DFT results

1. wurtzite AlN, Pd_{Al}: r2SCAN with HSE06 band edges ε(+1/+2) − Ev 0.50 eV, Ec − ε(+1/+2) 5.10 eV, ε(0/+1) − Ev 1.45 eV, Ec − ε(0/+1) 4.15 eV, ε(-1/0) − Ev 2.80 eV, Ec − ε(-1/0) 2.80 eV
2. Rh2WO6 (space group P42/mnm), (100) surface, ending in 3 O over Rh2W: r2SCAN meta-GGA specific surface energy 1.59 J m⁻²
3. MgTe0.5Se0.5 (space group P63mc), random solid solution: r2SCAN+rVV10 formation energy per atom -1.23 eV/atom
4. Sr2BiScO6 (space group P21/c), Mn on Sc's site: r2SCAN with HSE06 band edges (remark: further charges may be stable) N_unpaired (q = +1) 3, N_unpaired (q = 0) 4, N_unpaired (q = -1) 5, N_unpaired (q = -2) 4, N_unpaired (q = -3) 3, N_unpaired (q = -4) 4
5. orthorhombic HfO2 (space group Pca21), Y_{Hf}-Si_{Hf} pair: HSE06 hybrid DFT metastable ε(-2/-1) − Ev 5.26 eV, metastable Ec − ε(-2/-1) 0.82 eV, metastable ε(-3/-2) − Ev 5.19 eV, metastable Ec − ε(-3/-2) 0.89 eV
6. SrP3 (space group C2/m), (20-3) surface, ending in SrP5 over SrP, from the bulk band edges: HSE06 hybrid DFT ionization potential (IP) 4.23 eV
7. tetragonal Sr2Zn4InGe3(100) surface (space group P-4m2), terminated by SrZn2InGe over SrZn2Ge2: r2SCAN meta-GGA vacuum work function 3.83 eV
8. BaAg2CuV2O8 (space group P-1), neutral Ag vacancy, site 2i at 0.29 0.59 0.09, Ag-rich: r2SCAN meta-GGA ΔEf without atomic relaxation 1.23 eV, total magnetic moment change ΔM 1 μ_B
9. monoclinic Ag2HgSnTe3S (space group Cm), La_{Hg}, Δμ at the growth limit of lowest defect ΔHf: r2SCAN+rVV10 with HSE06 band edges formation energy at the VBM for charge state +1 1.71 eV, formation energy at the VBM for charge state 0 2.25 eV, formation energy at the VBM for charge state -1 3.38 eV
10. Y2O3, As migration by the interstitial mechanism, bixbyite, charge -1: r2SCAN meta-GGA (remark: this method missed its lab check) migration energy barrier for 3D percolation 1.16 eV
11. L10 MnPt(100) surface, terminated by Pt over Mn: r2SCAN meta-GGA vacuum work function 4.70 eV
12. monoclinic Sr5Ge2N6(11-1) surface (space group C2/c), terminated by Sr over N, from the bulk band edges: r2SCAN meta-GGA ionization potential (IP) 2.45 eV
13. rhombohedral GeSb2Se4 (space group R-3m): r2SCAN+rVV10 energy above hull (E_hull) 30 meV per atom, cohesive energy 3.17 eV/atom, ρ 5.85 g/cm³, ΔHf (incl. SOC) -0.239 eV/atom
14. InGaZnO4 (space group P2/m), N on O's site next to W on In's site, an ordered alloy: PBE0 (remark: N_O–W_In(+7) has rearranged away from the named sites; N_O–W_In(+7) may not be converged; N_O(+4) may not be converged; W_In(+3) may not be converged) binding energy for N_{O}^{••••} + W_{In}^{•••} ⇌ (N_{O}-W_{In})^{•••••••} (energy released on pairing) -2.42 eV
15. orthorhombic BaTiO3 (space group C2221), Ba_{i}: HSE06 hybrid DFT ε(+1/+2) − Ev 3.18 eV, Ec − ε(+1/+2) 0.42 eV
16. orthorhombic TaNiB(100) surface (space group Cmcm), terminated by TaNiB over TaNiB: r2SCAN meta-GGA specific surface energy 3.52 J m⁻²